Simulation summary

InO3Sc (R3, no. 146) / DD-r2SCANH / theoretical max. energy gap near E_F: 5.698 eV / theoretical HOMO-LUMO energy gap ΔE_HL: 5.698 eV
CoF6Sn (R-3, no. 148) / r2SCAN meta-GGA / theoretical E_gap: 1.93 eV
HfS4Se6Ti4 (P3m1, no. 156) / HSE06+D3(BJ) / stiffness matrix element C33: 64.48 GPa / stiffness matrix element C44: 23.10 GPa / VRH Poisson's ratio: 0.192
AsAuS4 (P-1, no. 2), point defect Ge(As), Ge doping level: 16.7% / r2SCAN meta-GGA (remark: doubtful) / net spin magnetic moment per cell: 0.252 Bohr magnetons / maximum site-projected spin moment: 0.064 Bohr magnetons
In5N2PAs2 (Imm2), (100) surface, 7.8 Å film / DFT-LDA / E_vac − E_VBM: 5.19 eV
Fe5Pt4Pd (P2/m), (110) surface, 4.6 Å film / HSE06 hybrid DFT (remark: doubtful: it includes the strain energy of another functional's geometry) / surface energy per unit area: 1.90 J/m^2
IrSrZn2 (R-3m, no. 166), (10-10)-oriented surface, t_film = 9.9 Å / HSE06 hybrid DFT / average DOS within approximately ±0.2 eV of the Fermi level: 0.296 states/eV per atom
Al2CuTi (R-3m, no. 166), (11-20)-oriented surface, t_film = 4.2 Å / EAM (force field) / surface energy per unit area: 1.39 J/m^2
HfCuSiAs (P4/nmm), (100) surface, 7.2 Å film / r2SCAN+SOC / surface energy per unit area: 1.76 J/m^2
VPd5Au2 (I4/mmm), neutral H interstitial, 32-atom cell / HSE06 hybrid DFT / spin polarization near the Fermi level: 15.47 % / net spin magnetic moment per cell: 7.771 Bohr magnetons / maximum site-projected spin moment: 1.950 Bohr magnetons
Ba3Zn4Ge2 (C2/m), (010) surface, 4.4 Å film / GGA-PBEsol / surface energy per unit area: 0.73 J/m^2
BaMg6Sn2 (P4/mmm, no. 123), point defect Sn(Mg)^{×} (14-fold site), 36-atom host supercell / TASK / average DOS within approximately ±0.4 eV of the Fermi level: 0.268 states/eV per atom